Computed values

Compound & System & Theory & Remark & Thermodynamic threshold (T = 0 K) [eV] \\
\hline
the gas-phase ion-pair formation e⁻ + TeMe(CF3) → Te(CF3)⁻ + CH3⁺ + e⁻ & - & ωB97M-V//ωB97X-D3(BJ) & not checked against measurements & 9.46 \\
the gas-phase ion-pair formation e⁻ + SnBr3I → SnBr3⁺ + I⁻ + e⁻ & - & PBE0-D3(BJ)//ωB97X-D3(BJ) & not checked against measurements & 7.63 \\
gas-phase ion-pair formation e⁻ + Nb(NtBu)H → Nb(NtBu)⁺ + H⁻ + e⁻ & - & r2SCAN-D4//ωB97X-D3(BJ) & not checked against measurements & 8.56 \\
reaction SiH$_3$(g) + e⁻ → SiH$_2$⁻(g) + H(g) & - & r2SCAN-D4//ωB97X-D3(BJ) & not checked against measurements & 1.84 \\
the gas-phase dissociative ionization e⁻ + SiCpCl → SiCl⁺ + Cp + 2 e⁻ & - & CCSD(T)//ωB97X-D3(BJ) & not checked against measurements & 10.46 \\
gas-phase dissociative electron attachment e⁻ + TaO(OMe) → Ta(OMe)⁻ + O & - & ωB97M-V//ωB97X-D3(BJ) & not checked against measurements; spin-contaminated & 7.71 \\
gas-phase dissociative ionization e⁻ + GeH3(SiMe3) → GeH2(SiMe3)⁺ + H + 2 e⁻ & - & B2GP-PLYP-D3(BJ)//ωB97X-D3(BJ) & not checked against measurements & 10.23 \\
gas-phase dissociative ionization e⁻ + iPrNH2 → iPr⁺ + NH2 + 2 e⁻ & parent molecule: isopropylamine & PBE0-D3(BJ)//ωB97X-D3(BJ) & - & 10.82 \\
dissociative electron ionisation of isolated TiH$_2$Cl$_2$ to TiH$_2$Cl⁺ + Cl + 2e⁻ (cation rearranged) & - & CCSD(T)//ωB97X-D3(BJ) & not checked against measurements; a large triples correction & 12.07 \\
gas-phase dissociative ionization e⁻ + TeHEt → TeH⁺ + C2H5 + 2 e⁻ & - & CCSD(T)//ωB97X-D3(BJ) & not checked against measurements & 11.12 \\
dissociative electron attachment to gas-phase V(SH)$_2$ producing V(SH)⁻ and SH & - & B2GP-PLYP-D3(BJ)//ωB97X-D3(BJ) & not checked against measurements & 2.47 \\
BCl(OH$_2$)⁺ + Cl + 2e⁻ channel in electron ionization of gaseous BCl$_2$(OH$_2$) & - & ωB97M-V//ωB97X-D3(BJ) & not checked against measurements & 11.00 \\